{"formula": "Ti4WIr", "sg": "P-3m1", "xc": "r2SCAN", "computed band gap with spin-orbit coupling [eV]": 0.00}
{"formula": "C11H9ClCuN9", "sg": "P2_1/m", "xc": "r2SCAN+rVV10", "electrons per atom (filled shells, Cu 3d)": 9.4, "band centre from the valence band top (filled shells, Cu 3d) [eV]": -2.66, "electrons per atom (filled shells, C 2p)": 2.4, "band centre from the valence band top (filled shells, C 2p) [eV]": -6.43, "electrons per atom (filled shells, N 2p)": 3.1, "band centre from the valence band top (filled shells, N 2p) [eV]": -5.57}
{"formula": "CaPdSi", "sg": "P2_1/c", "xc": "r2SCAN", "shear modulus [GPa]": 35.2, "Young's modulus [GPa]": 89.9, "Poisson ratio": 0.28, "density [g/cm³]": 4.93, "hydrostatic bulk modulus [GPa]": 64.8, "universal anisotropy index": 0.80}
{"formula": "CrPd5As", "sg": "P4/mmm", "xc": "r2SCAN", "volume [Å³/atom]": 15.6}
{"formula": "NbMnAs", "sg": "Pnma", "xc": "r2SCAN", "mean Bader charge (Nb) [e]": 0.98, "mean Bader charge (Mn) [e]": 0.36, "mean Bader charge (As) [e]": -1.35}
{"formula": "Tl6SBr4", "sg": "P4/mnc", "xc": "r2SCAN+rVV10", "volume [Å³/atom]": 31.5}
{"formula": "Y2Co", "sg": "Pnma", "xc": "r2SCAN", "nearest neighbours (Y–Co) [Å]": 2.62}
{"formula": "Zr5In3Se", "sg": "P6_3/mcm", "xc": "r2SCAN", "computed band gap [eV]": 0.00}
{"formula": "CuCl5", "sg": "P2/m", "xc": "HSE06", "computed band gap [eV]": 0.00}
{"formula": "Sr2YPd4Sb3", "sg": "P-4m2", "xc": "r2SCAN", "remark": "metallic, and in good metals electrons carry most of the heat", "bulk over shear modulus": 3.86, "longitudinal sound speed [km/s]": 3.78, "transverse sound speed [km/s]": 1.66, "mean sound speed [km/s]": 1.87, "Debye temperature [K]": 194, "minimum lattice thermal conductivity [W/(m K)]": 0.48}
{"formula": "Sm4Fe3B6", "sg": "C2/m", "xc": "r2SCAN", "mean Bader basin volume (Sm) [Å³]": 19.8, "mean Bader basin volume (Fe) [Å³]": 18.6, "mean Bader basin volume (B) [Å³]": 8.7}
{"formula": "NaLiHgBr4", "sg": "Imma", "xc": "r2SCAN+rVV10", "volume [Å³/atom]": 27.6}
{"formula": "Sc3HfPt2", "sg": "Pmc21", "xc": "r2SCAN", "mean Bader basin volume (Sc) [Å³]": 11.7, "mean Bader basin volume (Hf) [Å³]": 17.0, "mean Bader basin volume (Pt) [Å³]": 34.4}
{"formula": "Ni3Mo2O8(SeO3)", "sg": "P-1", "xc": "r2SCAN+U", "gap slope with pressure [meV/GPa]": -6.3, "computed gap slope with log volume [eV]": 0.77, "computed least direct gap slope with log volume [eV]": 0.96, "log moment slope with log volume": -0.03, "hydrostatic bulk modulus [GPa]": 123}
{"formula": "Nb2PdSe2S4", "sg": "C2/m", "xc": "r2SCAN+rVV10", "formation energy [eV/atom]": -0.91}
{"formula": "L12 LaTl3", "sg": "Pm-3m", "xc": "r2SCAN", "shear modulus [GPa]": 21.6, "Young's modulus [GPa]": 56.6, "Poisson ratio": 0.31, "density [g/cm³]": 10.9, "hydrostatic bulk modulus [GPa]": 50.4, "universal anisotropy index": 0.16}
{"formula": "GdYPt2Ga4", "sg": "Amm2", "xc": "r2SCAN", "volume [Å³/atom]": 18.5}
{"formula": "Ca2ScOsO6", "sg": "P21/c", "xc": "r2SCAN", "electrons per atom (filled shells, Sc 3d)": 1.3, "band centre from the valence band top (filled shells, Sc 3d) [eV]": -4.12, "electrons per atom (filled shells, Os 5d)": 5.3, "band centre from the valence band top (filled shells, Os 5d) [eV]": -4.60, "electrons per atom (filled shells, O 2p)": 5.1, "band centre from the valence band top (filled shells, O 2p) [eV]": -3.67}
{"formula": "Ba2YCr3O8", "sg": "P4/mmm", "xc": "HSE06", "computed band gap [eV]": 0.00}
{"formula": "Sc6AsSe5", "sg": "C2/m", "xc": "r2SCAN", "elastic constant (C11) [GPa]": 145, "elastic constant (C12) [GPa]": 47.5, "elastic constant (C13) [GPa]": 60.3, "elastic constant (C22) [GPa]": 143, "elastic constant (C23) [GPa]": 63.4, "elastic constant (C33) [GPa]": 129}
{"formula": "RbLiRuCl6", "sg": "P312", "xc": "r2SCAN+rVV10", "site moments (Ru) [μB]": 1.33, "site moments (Cl) [μB]": 0.05}
{"formula": "LaPdP", "sg": "P-6m2", "xc": "r2SCAN", "nearest neighbours (Pd–P) [Å]": 2.46, "nearest neighbours (La–P) [Å]": 3.18}
{"formula": "Ga2VBr8", "sg": "C2/m", "xc": "HSE06", "computed band gap [eV]": 3.16}
{"formula": "La4Sb2Te", "sg": "I-42d", "xc": "r2SCAN+rVV10", "wavelength (dip in reflectance) [nm]": 590, "reflectance (dip in reflectance) [%]": 20}
{"formula": "KPtAtO6", "sg": "P312", "xc": "r2SCAN shifted to the HSE06 gap", "refractive index at long wavelengths": 2.33, "electronic permittivity": 5.42, "refractive index at 589 nm": 3.01, "birefringence at long wavelengths": 0.559, "birefringence at 589 nm": 1.363, "onset of direct absorption at 1 per μm [eV]": 2.34}
{"formula": "Ca3Ga3N5", "sg": "P-1", "xc": "r2SCAN", "mean Bader charge (Ca) [e]": 1.49, "mean Bader charge (Ga) [e]": 1.51, "mean Bader charge (N) [e]": -1.80}
{"formula": "Rb3LiSc2Cl9", "sg": "P-3m1", "xc": "r2SCAN+rVV10", "formation energy [eV/atom]": -2.38}
{"formula": "Y2ZrRhPt2Zn3", "sg": "Amm2", "xc": "r2SCAN", "permittivity at 633 nm (ε1)": -3.0, "permittivity at 633 nm (ε2)": 17}
{"formula": "CrMnIr6", "sg": "P-6m2", "xc": "r2SCAN", "states at the Fermi level per eV per atom of its element (Cr 3d)": 0.80, "states at the Fermi level per eV per atom of its element (Mn 3d)": 0.52, "states at the Fermi level per eV per atom of its element (Ir 5d)": 0.67}
{"formula": "antifluorite Ca2Ge", "xc": "r2SCAN with spin–orbit coupling", "valence spin splitting [meV]": 0.00, "valence spin splitting coefficient α [eV Å]": 0.00, "conduction spin splitting [meV]": 0.00, "conduction spin splitting coefficient α [eV Å]": 0.00}
{"formula": "CaNi2O4", "sg": "P-1", "xc": "r2SCAN+U", "computed least direct gap [eV]": 1.19}
{"formula": "Ni3Cu2Ga2", "sg": "C2/m", "xc": "r2SCAN", "elastic constant (C11) [GPa]": 271, "elastic constant (C12) [GPa]": 160, "elastic constant (C13) [GPa]": 105, "elastic constant (C22) [GPa]": 233, "elastic constant (C23) [GPa]": 116, "elastic constant (C33) [GPa]": 248}